Simulation summary

## α-cristobalite SiO2(101) with single silanols (one OH per surface Si) at 4.9 per nm², reaction O-WCl4* + BH3 → O-WHCl3* + BH2Cl (ligand swap with a co-reactant; following O-H* + WCl5 → O-WCl4* + HCl; the grafted W is bonded to one O and one OH of the surface), 1.63 nm² slab cell
HSE06-D3(BJ)//r²SCAN+rVV10 results
remark: not checked against measurements; a lower path may exist
activation barrier relative to the adsorbed state: 0.74 eV
ETS relative to separated reactants: -0.37 eV
reverse barrier (from the adsorbed state): 0.66 eV
overall barrier height, largest energy difference between any state and a later, higher one, counting desorption: 1.04 eV

## La2Si2O7 in the amorphous state, reaction Si-O + HF → Si-F + H-O of one molecule with one Si-O bond, at one 1.61 Å bond chosen for a low-energy saddle point, where the Si under attack has 4 O neighbours and the leaving O has 1 Si and 2 La, its other bonds lying at 121° and 125° to this one
r²SCAN+rVV10 results
remark: barely checked against measurements; a learned potential made the glass; other bonds change too; probably about 0.2 eV too low, to judge by coupled cluster on molecules; the search is unsure in glasses with a metal; includes the molecule's move from another atom, where it may react more easily; next to no barrier is left with zero-point energy; the attacked bond doesn't fully break
activation barrier ΔE‡ referenced to the molecule's most stable precursor state at the bond: 0.02 eV

## clean Ge(001)-(2×1) apart from the reaction site, reaction H* + Br* → HBr(g) (recombinative desorption) at the two atoms of one dimer (Ge-H and Sn-Br), 2.56 nm² slab cell
rev-vdW-DF2//r²SCAN+rVV10 results
remark: r2SCAN+rVV10 missed its lab check on barriers; a lower path may exist; other bonds change too; the saddle covers only part of the step; the saddle may be that of another motion
activation energy Ea: 1.61 eV
activation energy of the reverse reaction starting from an intermediate: 1.64 eV
overall barrier height, largest energy difference between any state and a later, higher one, counting desorption: 1.64 eV

## H-terminated Ge(001)-(2×1) except at the reaction site, reaction BCl2* + H* → BCl* + HCl(g) (elimination from an adsorbed fragment; the group's Cl leaves with the other site's H, and its B atom bonds to that site) at the two atoms of one dimer (Ge-BCl2 and Ge-H), 2.56 nm² slab cell
RPBE//r²SCAN+rVV10 results
remark: not checked against measurements
activation energy Ea: 2.35 eV

## β-ZrF4(100) + 1 ZrF4 unit, ligand transfer F* + SnCl4 → Cl* + SnFCl3, which hands Cl to the added Zr atom (originally bonded to 6 F), lateral cell area of 1.54 nm²
RPBE//r²SCAN+rVV10 results
remark: r2SCAN+rVV10 missed its lab check on barriers; a higher saddle may lie on the way; the saddle may be that of another motion
activation barrier relative to the adsorbed state: -0.29 eV
transition state energy with respect to the separated reactants: 1.02 eV
reverse activation barrier relative to the adsorbed products: 0.09 eV
maximum energy climb along the path through desorption, from any state to a later one: 1.31 eV

## WO3 in the amorphous state, reaction W-O + HF → W-F + H-O of one molecule with one W-O bond, for the bond with the lowest-energy transition state found
r²SCAN on r²SCAN+rVV10 geometries results
remark: barely checked against measurements; a learned potential made the glass; its cells are open ones, with large voids; probably about 0.2 eV too low, to judge by coupled cluster on molecules; the search is unsure in glasses with a metal; the molecule may have easier ways to react; the attacked bond doesn't fully break; a higher saddle may lie on the way
activation barrier ΔE‡ referenced to the molecule's most stable precursor state at the bond: 0.06 eV

## Si(111):Br (1 Br per top Si), etch step (*Si)3SiBr + H2O(g) → (*Si)3Si(OH) + HBr(g) (H2O replacing Br), periodic slab with a lateral area of 1.15 nm²
HSE06-D3(BJ)//r²SCAN+rVV10 with a CCSD(T) cluster correction results
remark: r2SCAN+rVV10 missed its lab check on barriers; a higher saddle may lie on the way
activation barrier relative to the adsorbed reactants: 1.81 eV
TS energy relative to isolated reactants: 1.67 eV
Ea,rev (from adsorbed products): 1.80 eV

## LaAlO3 in the amorphous state, reaction Al-O + H2 → Al-H + H-O of one molecule with one Al-O bond, single typical site, bond length 1.78 Å, target Al coordination: 4 O, leaving O coordination: 2 Al and 1 La, angles to the bond at O: 114°, 122°
rev-vdW-DF2 on r²SCAN+rVV10 geometries results
remark: barely checked against measurements; a learned potential made the glass; other bonds change too; probably about 0.2 eV too low, to judge by coupled cluster on molecules; the search is unsure in glasses with a metal; includes the molecule's move from another atom, where it may react more easily
activation barrier ΔE‡ referenced to the molecule's most stable precursor state at the bond: 1.94 eV

## fivefold site of ScF3(100), ligand transfer F* + Al(CH3)3 → CH3* + AlF(CH3)2, which hands CH3 to a top Sc atom (originally bonded to 5 F), lateral cell area of 1.62 nm²
rev-vdW-DF2//r²SCAN+rVV10 results
remark: r2SCAN+rVV10 missed its lab check on barriers; a lower path may exist; no saddle was found
activation barrier relative to the adsorbed state: 2.20 eV

## clean GaN(10-10), reaction NH3(g) → NH2* + H* (dissociative adsorption; NH2 goes to the B atom and H to the N atom) at two bonded surface atoms (bare B and bare N), 1.32 nm² cell
HSE06-D3(BJ)//r²SCAN+rVV10 results
remark: r2SCAN+rVV10 missed its lab check on barriers; a higher saddle may lie on the way; the adsorbed state is at another site
activation barrier relative to the adsorbed state: 1.76 eV

## (2×1)-reconstructed Si0.5Ge0.5(100) surface with each dimer atom terminated by one hydrogen atom, etch step (*Si)GeH3 → *SiH + GeH2(g) (GeH2 leaving; once the site has reacted with 2 H2), 1.22 nm² cell, at the germanium atom that initially has bonds of 1.53, 1.53 and 1.54 Å to hydrogen and 2.40 Å to silicon and loses the 1.53 and 2.40 Å bonds
HSE06-D3(BJ)//r²SCAN+rVV10 with a ωB97M-V cluster correction results
remark: r2SCAN+rVV10 missed its lab check on barriers; a lower path may exist; one random arrangement of the alloy; the products lie above the transition state; the saddle covers only part of the step
reaction barrier: 1.51 eV
overall activation barrier including desorption (largest uphill energy difference from any state to a later one): 1.83 eV

## Nb(110) surface, no adsorbates or surface termination groups, reaction N2H4 → NH2* + NH2* (dissociative adsorption), 1.23 nm² slab cell
rev-vdW-DF2//r²SCAN+rVV10 results
remark: r2SCAN+rVV10 missed its lab check on barriers
activation barrier relative to the adsorbed state: 0.34 eV
ETS relative to separated reactants: -1.21 eV
reverse activation energy: 3.34 eV

## bare wurtzite ZnO(10-10), reaction GaMe3 → GaMe2* + Me* (dissociative adsorption), 1.34 nm² cell
r²SCAN+rVV10 results
remark: this method missed its lab check on barriers; a lower path may exist
activation barrier relative to the adsorbed state: 0.49 eV
ETS relative to separated reactants: -1.29 eV
reverse activation energy: 0.56 eV

## HfSiO4 in the amorphous state, reaction Si-O + CH3OH → Si-OCH3 + H-O of one molecule with one Si-O bond, for one 1.63 Å bond taken as typical, with O (linking 1 Si and 1 Hf at 137°) displaced from the attacked Si (4-fold coordinated by O)
PBE0-D3(BJ) on r²SCAN+rVV10 geometries results
remark: barely checked against measurements; a learned potential made the glass; other bonds change too; probably about 0.2 eV too low, to judge by coupled cluster on molecules; the search is unsure in glasses with a metal; the highest of 2 saddles; includes the molecule's move from another atom, where it may react more easily; the attacked bond doesn't fully break; a higher saddle may lie on the way
activation barrier ΔE‡ referenced to the molecule's most stable precursor state at the bond: 1.83 eV

## (110)-oriented rutile SnO2 with a bare surface, ligand transfer O* + Htfac → O-H* + tfac* (tfac = trifluoroacetylacetonate), which hands tfac to a top Sn atom (originally bonded to 5 O), lateral cell area of 1.29 nm²
r²SCAN+rVV10 results
remark: not checked against measurements; a higher saddle may lie on the way; no saddle was found; sensitive to the slab's thickness; the barrier from the intact adsorbed state is unknown
reaction barrier with respect to the path's starting point: 0.00 eV

## Hf2Si2O5N2 in the amorphous state, reaction Hf-O + NH3 → Hf-NH2 + H-O of one molecule with one Hf-O bond, one representative reaction site, r(Hf–O) = 2.33 Å, first shell of attacked Hf: 5 O + 2 N, of leaving O: 1 Si + 2 Hf, at 87° and 108° from the O–Hf bond
r²SCAN+rVV10 results
remark: barely checked against measurements; a learned potential made the glass; other bonds change too; probably about 0.2 eV too low, to judge by coupled cluster on molecules; the search is unsure in glasses with a metal; includes the molecule's move from another atom, where it may react more easily; the attacked bond doesn't fully break
activation barrier ΔE‡ referenced to the molecule's most stable precursor state at the bond: 1.43 eV

## bare α-Al2O3(0001), reaction SiH(NMe2)3 → SiH(NMe2)2* + NMe2* (dissociative adsorption), periodic cell with a 1.37 nm² cross section
r²SCAN+rVV10 results
remark: this method missed its lab check on barriers
energy barrier relative to the adsorbed reactants: 0.55 eV
TS energy relative to isolated reactants: -1.97 eV

## (0001) surface of β-Si3N4 terminated by NH2 (6.0 nm⁻²) and NH (6.0 nm⁻²), etch step (*N)2(*NH)SiBr + HF(g) + H2O(g) → (*N)2(*NH)SiF + HBr(g) + H2O(g) (HF replacing Br, with H2O as the proton's relay), periodic slab with a lateral area of 1.50 nm²
rev-vdW-DF2//r²SCAN+rVV10 results
remark: r2SCAN+rVV10 missed its lab check on barriers; a higher saddle may lie on the way; a proton is already shared or passed in the adsorbed state; the saddle covers only part of the step
activation barrier relative to the adsorbed reactants: 1.69 eV

## phosphosilicate glass with one P to eight Si (modelled as Si32P4O74), reaction P=O + H2 → P(H)-OH of one molecule with one P=O bond, at the bond with the lowest transition state found
rev-vdW-DF2 on r²SCAN+rVV10 geometries results
remark: barely checked against measurements; the glass is a bond-switching model; probably about 0.2 eV too low, to judge by coupled cluster on molecules
activation barrier ΔE‡ referenced to the molecule's most stable precursor state at the bond: 1.58 eV

## 4H-SiC(11-20):H surface, reaction Al(CH3)3(g) + H* → Al(CH3)2* + CH4(g) (exchange with a surface group; the two bonds swap partners) at a surface Si atom, periodic cell with a 1.07 nm² cross section
HSE06-D3(BJ)//r²SCAN+rVV10 with a ωB97M-V cluster correction results
remark: not checked against measurements
energy barrier relative to the adsorbed reactants: 1.95 eV
TS energy relative to isolated reactants: 1.23 eV
activation barrier for the reverse reaction, starting from the adsorbed products: 1.63 eV
largest energy rise from any state to any later state along the reaction coordinate, including product desorption: 1.95 eV

## Co(0001) surface, no adsorbates or surface termination groups, reaction TiCl2* → TiCl* + Cl* (further dissociation; following TiCl4 → TiCl3* + Cl* and then TiCl3* → TiCl2* + Cl*; the grafted Ti is bonded to four Co of the surface), 0.84 nm² slab cell
r²SCAN+rVV10 results
remark: not checked against measurements
activation energy Ea: 0.66 eV
reverse activation energy: 0.04 eV

## adsorbate-free α-MoO3(010), ligand transfer O* + WOF4 → O-WOF3* + F*, which hands F to a top Mo atom (originally bonded to 6 O), lateral cell area of 1.29 nm²
RPBE//r²SCAN+rVV10 results
remark: not checked against measurements; a higher saddle may lie on the way; a lower path may exist; the slab may be too thin
activation barrier relative to the adsorbed state: 1.53 eV
transition state energy with respect to the separated reactants: 1.75 eV
reverse activation energy: 0.12 eV
Ea,overall (largest rise from any state to a later one): 1.75 eV

## a-SiO2 (1 OH per 6 Si, Si36O75H6 supercell), reaction Si-OH + H2S → Si-SH + H2O of one molecule with one Si-OH bond, for the bond with the lowest-energy transition state found
r²SCAN on r²SCAN+rVV10 geometries results
remark: barely checked against measurements; the glass is a bond-switching model; probably about 0.2 eV too low, to judge by coupled cluster on molecules
activation barrier ΔE‡ referenced to the molecule's most stable precursor state at the bond: 1.68 eV

## Ti(0001) with 3.4 Cl per nm² on its terrace, etch step *TiCl3 + *Cl → TiCl4(g) (the Ti is an adatom, and takes Cl from the terrace), 1.19 nm² cell
r²SCAN+rVV10 results
remark: not checked against measurements; r2SCAN+rVV10's magnetism here may be an artefact; the products lie above the transition state; the saddle covers only part of the step
energy barrier: 0.29 eV
maximum energy climb along the path through desorption, from any state to a later one: 5.43 eV